Simulation summary

1. a-InGaZnO (In:Ga:Zn = 2:3:1), Zn atom (bonded to 5 O at 1.94 to 2.18 Å), defect-free, quenched sample 4: HSE06 on r²SCAN geometries (remark: such values missed their lab check; a learned potential made the glass; the sign means little, as η is near 1) quadrupole coupling C_Q of ⁶⁷Zn -14.7 MHz
2. substoichiometric antipolar Pbca ZrO$_{2}$ missing 1.56% of its oxygen atoms, with the vacancies uncompensated, clamped to the polar phase's (111) plane at +2% biaxial strain, in its own lowest orientation, Zr32O63 cell: PBEsol (remark: not checked against measurements) shortest edge of the pseudocubic cell 5.077 Å, middle edge of the pseudocubic cell 5.098 Å, longest edge of the pseudocubic cell 5.293 Å
3. zinc-blende GaP (F-43m), Be on Ga's site: DD-RSH-CAM (remark: this method missed its lab check) highest stable charge 0.00 e, lowest stable charge -1 e
4. o-HfO$_{2}$ (Pca2$_{1}$), Zr$_{Hf}$, charge -1, spin 1/2, about C1 symmetry, nucleus: Zr with 7 O at 2.10 to 2.29 Å, part of the defect and with the most spin: PBEsol on HSE06 geometries (remark: the electron may be partly the host's own) net spin on the atom (in its Voronoi cell) 0.363 electrons
5. aqueous-phase Si–N bond cleavage of Si(OSiH$_{3}$)(NH$_{2}$)$_{2}$–NHSiH$_{3}$ (silicon oxynitride cluster) by HF alongside HCl, 3 further explicit waters, etchant at 1 mol/L, its parts already together, associative path: B3LYP-D4/C-PCM (remark: this method missed its lab check; probably overstates the barrier, as another protonated group would leave first; ωB97M-V's Si-N barriers are far below those from measured etch rates) Gibbs energy rise at 25 °C (between the two points that set ωB97M-V's barrier) 26.3 kJ/mol
6. Zn solute at the fcc Rh Σ3 (112)[1$\bar{1}$0] STGB, substituting for Rh, 2.83 solute atoms per nm²: r²SCAN + Landauer transport (remark: this method missed its lab check on pure metals' clean boundaries; may not be converged) specific resistance added to the clean boundary's 0.114 fΩ m², specific resistance 0.482 fΩ m², mean electron reflection probability 52.6 %, Landauer conductance per area 1.093 ×10¹⁵ S/m²
7. Ni_S point defect in suspended monolayer 1T-SnS$_{2}$: dielectric-dependent range-separated hybrid r²SCAN (remark: the same atoms are lower as another defect; its spin or shape changed in this method; such values missed their lab check) transition level above valence band (+1/0) 2.26 eV, transition level below conduction band (+1/0) 1.32 eV, transition level relative to the vacuum level (+1/0) -5.76 eV, transition level above valence band (0/-1) 2.56 eV, transition level below conduction band (0/-1) 1.02 eV, transition level relative to the vacuum level (0/-1) -5.46 eV
8. SiO2 on 4H-SiC(1-100), Si atom (bonded to 1 H at 1.47 Å, 1 O at 1.78 Å and 2 C at 1.85 Å; 0.7 Å from the defect's centre; 0.1 Å into the 4H-SiC from the interface) at a Si dangling bond (backed by three C) with added H (charge +1; spin moment 1 μB; 0.5 Å into the amorphous SiO2 from the interface) in a stack: r²SCAN ΔSCF on HSE06 geometries (remark: atoms' shifts narrowly missed their lab check; one small model of the interface; the mean of any spin-split line; the defect has rebonded away from its first site; the frozen core made Si's shifts 12% too large in test molecules) core-level Si 2p binding-energy shift (relative to the mean line inside the 4H-SiC without the defect) 1.66 eV
9. In-Zn-O in the amorphous phase (In:Zn at. ratio 1:3), O atom (bonded to 1 In and 2 Zn; 3.21 Å from the defect) at interstitial H (charge +1; as a hydroxyl; nearest metals Zn at 2.3 Å, Zn at 2.4 Å, In at 2.6 Å, In at 2.8 Å and In at 2.9 Å): LAK on r²SCAN geometries (remark: such values missed their lab check; a learned potential made the glass) quadrupole coupling C_Q of ¹⁷O -1.72 MHz
10. monoclinic ZrO$_{2}$, Pb$_{Zr}$, charge -1, spin 1/2, about C1 symmetry, nucleus: O with 2 Zr at 1.99 to 2.10 Å and 1 Pb at 2.17 Å, 2.17 Å from the atom with the most spin: HSE06 (remark: this charge is never the stable one) principal ¹⁷O hyperfine value (smallest in size) -44.3 MHz, principal ¹⁷O hyperfine value (middle in size) -44.6 MHz, principal ¹⁷O hyperfine value (largest in size) -93.5 MHz, core-polarization part of the isotropic ¹⁷O hyperfine coupling 13.3 MHz
11. α-cristobalite SiO$_{2}$(101) slab with single (Q3) silanols at a coverage of 4.9 nm⁻², C atom (in C9H17N2O3Ti; bonded to 3 H and N; one of 4 alike) of the adsorbed product of the step O-Ti(C5H5)(NMe2)2* + O3 → O-Ti(NMe2)2(C5H5O3)* (earlier: TiCp(NMe2)3 binds at O-H and loses NMe2 as HNMe2), coverage 0.61 per nm²: r²SCAN ΔSCF on r²SCAN+rVV10 geometries (remark: its lab check passed, but had no case like this; the product may have lower forms) core-level C 1s binding energy (from the vacuum level of the adsorbate-free surface, calibrated to one measured line) 291.27 eV
12. CoSi (P2$_{1}$3), bromine trapped by the silicon vacancy: r²SCAN+rVV10 on rescaled r²SCAN geometries (remark: not checked against measurements; the small cell strains the interstitial, raising its energy) log10 of the vacancies per host atom needed to trap half of the Br (100 °C) -114.0, log10 of the vacancies per host atom needed to trap half of the Br (400 °C) -63.2, log10 of the vacancies per host atom needed to trap half of the Br (800 °C) -39.7